First-principles data

We ran SCAN on a substitutional sulfur impurity at the nitrogen site (next to 6 Hf) in NbHf3N4 (Pm-3m) (sublattice concentration 1/16) and found that its near-Fermi-level density of states (DOS, window half-width ≈ 0.4 eV) is 0.374 states/eV per atom.
When a neutral niobium antisite on the hafnium site in Al2Nb3HfC2 (P3m1) (supercell size: 32 atoms) is calculated with rev-vdW-DF2, the near-Fermi-level density of states (DOS, window half-width ≈ 0.4 eV) is 0.359 states/eV per atom.
When a neutral sulfur vacancy (next to 6 W) in WTiCS (P-6m2) (supercell size: 32 atoms) is calculated with vdW-DF2, the near-Fermi-level density of states (DOS, window half-width ≈ 0.4 eV) is 0.404 states/eV per atom.
We ran DFT-PBE on a substitutional palladium impurity at the copper site in Al4Cu2NiRu (Cmmm) (dopant: Pd, 25%) and found that its near-Fermi-level density of states (DOS, window half-width ≈ 0.4 eV) is 0.373 states/eV per atom.